Q: What does HSE06 on r2SCAN geometries give for monoclinic β-Ga2O3 (C2/m) with 1.67% of the O atoms replaced by F (9.5×10²⁰ cm⁻³) (periodic array of neutral dopants, site beside 3 Ga (1 of them tetrahedral), at the undoped r2SCAN lattice, site symmetry m, no spin-orbit coupling) (remark: not checked against measurements; another form is close in energy, and other methods may prefer it)?
A: The E_F − E_CBM of the pure host at equal electron concentration with a homogeneous compensating background charge is 1.071 eV.

Task: estimate the TASK on r2SCAN geometries result for heavily doped InGaZnO4 (R3m) in which 3.1×10²¹ hafnium atoms per cm³ replace 25% of the indium atoms (crystal with Ga and Zn in separate layers, periodic array of neutral dopants, at the undoped r2SCAN lattice, no spin-orbit coupling) (remark: not checked against measurements).
Answer: E_F − E_CBM of the pure host at equal electron concentration with a homogeneous compensating background charge 1.933 eV

Task: estimate the TASK on r2SCAN geometries result for ZnO (P63mc) with Br on 6.25% of the O sites (2.6×10²¹ cm⁻³) (periodic array of neutral dopants, at the undoped r2SCAN lattice, no spin-orbit coupling) (remark: not checked against measurements).
Answer: E_F − E_C (rigid-band approximation, undoped host at the same electron concentration) 1.711 eV and N(E_F) of the undoped host with rigid bands filled to the same electron concentration 3.2e+21 per eV per cm³

Task: estimate the DFT (r2SCAN) result for InGaZnO4 (R3m) with Lu on 6.25% of the Zn sites (7.7×10²⁰ cm⁻³) (crystal with Ga and Zn in separate layers, periodic array of neutral dopants, at the undoped r2SCAN lattice, no spin-orbit coupling) (remark: not checked against measurements).
Answer: penetration of the Fermi level into the conduction band 0.988 eV